Simulation summary

α-cristobalite SiO2(101) with 4.9 single silanols per nm², band of the symmetric Si-C stretch of CH3 bonded to Si (mixed with the symmetric Si-O stretch of O bonded to two Si; one mode per cell) at the reacting site before the step O-SiMe3* + [AlMe2(OiPr)]2 → O-Al2Me3(OiPr)2* + SiMe4 (earlier: SiMe3(NMe2) binds at O-H and loses NMe2 as HNMe2), 1.6 nm² cell
functional: DFT-PBEsol
remark: not checked against measurements; less sure, as it couples to atoms that were held
infrared intensity I_⊥ (per cell, field perpendicular to the surface plane): 4.9 km/mol